Computed values

Q: What does rev-vdW-DF2 give for CO on Al/Co-terminated CoAl(110) in the presence of preadsorbed AlCl (5.5 × 10¹⁴ cm⁻²) (simulation cell of 0.91 nm² in the surface plane)?
A: The minimum adsorbate–surface C–Co distance is 1.73 Å and the C-O bond length of the adsorbed species is 1.16 Å.